Simulation summary

PET-OMAD-S (machine-learned potential) run on Au2CuPd2 (No. 12), (110) surface plane, t_film = 3.5 Å finished: surface energy = 1.60 J m-2
TASK run on Hf2S8TiZr (No. 6), two-dimensional structure, 2 ML finished: calculated band gap = 1.27 eV
DFT-r2SCAN run on AsIn4PSb2 (No. 156) finished: cell parameter a = 4.431 Å, length of lattice vector c = 14.61 Å, density ρ = 5.404 g/cm³, mean nearest-neighbour (NN) spacing = 2.684 Å, minimum atomic pair distance r_min = 2.568 Å
DFT (LDA) run on Al7P2As3Sb2 (R3m), neutral As vacancy (site 3 of 3), 56-atom cell, from the pure elements (remark: doubtful: it includes the strain energy of another functional's geometry) finished: E_f = 4.12 eV